First-principles data

## MoWS3Se (space group Cm), sheet, 1-layer-thick film
PBE+D3(BJ) results
remark: doubtful
CBM depth below vacuum: 3.7 eV

## 3C-SiC (space group F-43m)
PBE results
lattice parameter a: 4.379 angstrom
density: 3.171 g/cc
avg. NN distance rNN: 1.896 angstrom
d_min (non-H atoms only): 1.896 angstrom
experiment: a = 4.35 Å (fcc), density 3.2 g/cm³ (cubic, 298 K)

## δ-GaSe, sheet, 2 monolayers
PBE0@PBE results
CBM depth below vacuum: 3.3 eV
experiment: GaSe (phase not stated): electron affinity 3.35 eV

## GaInAl2O6 (space group R3)
HSE06@PBE results
theoretical band gap: 4.5 eV

## Ga3Sb2As (space group Imm2)
r2SCAN results
lattice parameter a: 4.231 angstrom
b: 12.68 angstrom
c-axis lattice parameter: 5.971 angstrom

## 1T-SnSe2 (space group P-3m1)
PBE+D3(BJ) results
lattice parameter a: 3.842 angstrom
c-axis lattice parameter: 6.008 angstrom
density: 5.982 g/cc
avg. NN distance rNN: 2.731 angstrom
average interlayer distance d: 6.008 angstrom
experiment: a = 3.811 Å (CdI2 type (C6)), density 6.01 g/cm³ (trigonal)

## NiFeAs4 (space group R-3m), Al substitutional on Fe (Al_Fe), 1 of 4 replaced
PBEsol results
electronic density of states near the Fermi level (within about 0.4 eV): 0.504 states/eV per atom

## CuAgLa(11-20) surface (space group P-6m2), 11.5 Å slab
PBE results
work function φ: 3.5 eV

## Ga2NP (space group P3m1), S substitutional on P (S_P), biaxial ε∥ = -4.5% on (0001), 25% S
revPBE results
electronic density of states near the Fermi level (within about 0.4 eV): 0.143 states/eV per atom

## β-HfNI, sheet, 2 monolayers
PBE+D3(BJ) results
ionization potential (IP): 5.0 eV

## CuPt-ordered In2PAs(11-20) surface, 6.3 Å slab
PBEsol results
avg. NN distance rNN: 2.555 angstrom
film thickness (nucleus to nucleus): 4.833 angstrom
shortest interatomic distance d_min: 2.512 angstrom

## Hf2S(10-10) surface (space group P63/mmc), 8.8 Å slab
PBE results
avg. NN distance rNN: 2.579 angstrom
film thickness (nucleus to nucleus): 7.582 angstrom
shortest interatomic distance d_min: 2.530 angstrom

## Zn2CaSb2(11-20) surface (space group P-3m1), 4.4 Å slab
r2SCAN results
remark: doubtful: it includes the strain energy of another functional's geometry
E_surf: 0.5 J m-2

## Al4NiMo (space group I4/mmm)
PW91 results
remark: doubtful
electronic density of states near the Fermi level (within about 0.4 eV): 0.359 states/eV per atom

## Te, (10-11) film, approximately 10 Å thick, with Se on the outermost Te sites
HSE06+D3(BJ) results
remark: doubtful: the step to a band edge, which was taken from another method's bands, may not hold here
theoretical minimum vertical band gap: 0.628 eV

## VTi3Si8 (space group C222), Hf substitutional on Ti (Hf_Ti) (site 2 of 2), 1 of 6 replaced
rev-vdW-DF2 results
electronic density of states near the Fermi level (within about 0.4 eV): 0.307 states/eV per atom

## Al6GaScN8 (space group P1)
LDA results
theoretical band gap: 4.0 eV

## GaAgO2 (space group P3m1)
PBE results
lowest optical phonon frequency at Γ (imaginary shown as negative): 27.18 cm-1

## W2MoNbSe8 (space group Pmm2)
r2SCAN+D3(BJ) results
E_form: -0.7 eV atom⁻¹

## RuMo (space group P-6m2)
PBE results
electronic density of states near the Fermi level (within about 0.4 eV): 0.936 states/eV per atom

## FeCo, (11-20) film, approximately 9 Å thick, with Mo on the outermost Fe sites
r2SCAN+rVV10 results
remark: doubtful
work function φ: 4.3 eV

## Cu4OSe (space group P-43m)
PBEsol results
mh* (harmonic average over directions): 0.418 m_e

## beta-ZrNCl, sheet, 1-layer-thick film
r2SCAN results
CBM depth below vacuum: 4.7 eV

## phenacite-type Ge3N4(0001) surface, 6.2 Å slab
PBE+D3 results
theoretical band gap: 1.0 eV

## Bi2Sb2STeSe4 (space group Cm)
PBE+D3(BJ) results
cell volume per atom: 28 Å³/atom

## hexagonal MoTe2, sheet, 2 monolayers
rev-vdW-DF2 results
electron effective mass m*: 0.55 m_e

## SnPbSe2Te (space group R3m), Sb substitutional on Te (Sb_Te), 1 of 7 replaced
optB88-vdW results
remark: doubtful: it includes the strain energy of another functional's geometry
ΔE_sub: 0.8 eV

## VHfS4 (space group P2/c), sheet, 1-layer-thick film
r2SCAN+rVV10 results
work function φ: 6.1 eV

## MoSSe, Cl substitutional on Se (Cl_Se) in a sheet, doped with 25% chlorine
r2SCAN results
separation of the outermost nuclei along the surface normal: 3.304 angstrom
average of the 3 shortest interatomic distances from the doping site: 2.526 angstrom
relative change in area per atom: 0.847 %

## In3PAs2(0 1 0) surface (space group Imm2), 19.2 Å slab
PBEsol results
ionization potential (IP): 4.9 eV

## Ge7C (space group P3m1), neutral antisite C on the Ge sublattice (C_Ge) (site 3 of 7), 32-atom simulation cell, C-rich chemical potentials
r2SCAN results
E_form: 2.4 eV

## matlockite-type BaFI(1 0 0) surface (space group P4/nmm), 6.9 Å slab
PBEsol results
CBM depth below vacuum: 1.6 eV